LiISe3 [P63] was studied in PBE0, where its theoretical smallest direct gap equals 2.977 eV.